When cubic AlAu2Ga3 in Pn-3m, #224 is calculated with r2SCAN meta-GGA, the calculated E_gap is 0.00 eV. When rhombohedral Al4C3(11-20) (thickness t = 6.7 Å) is calculated with DFT (PBE), the surface formation energy is 1.77 J/m^2. We ran rev-vdW-DF2 on a two-dimensional crystal of S3Se3SnTi2 and found that its formation energy is -0.87 eV per atom. We ran HSEsol on rhombohedral Al2CO(11-20) in R3m, #160 (thickness t = 9.7 Å) and found that its calculated E_gap is 0.90 eV. When a neutral Sn-site vacancy (VSn) in monoclinic S4SnTi in P2/m, #10 (24-atom supercell, referenced to the pure elements) is calculated with DFT (PBE) (remark: doubtful: it includes the strain energy of another functional's geometry), the E_f is 2.53 eV. We ran LAK on neutral O at an interstitial site (O_i) in rock-salt PSn in Fm-3m, #225 (32-atom supercell) and found that its electronic density of states near the Fermi level (within about 0.4 eV) is 0.304 states/eV per atom. We ran PET-OMat-S (machine-learned potential) on a Sb dopant on a W site (SbW) in hexagonal MoSe4W in P-6m2, #187 (substituted fraction x = 1/4) (remark: doubtful: it includes the strain energy of another functional's geometry) and found that its ΔE_sub is 4.23 eV. When the (10-11) surface of Li2HfN2 in P-3m1 (10.0 Å film) is calculated with r2SCAN meta-GGA, the electron affinity is 2.05 eV.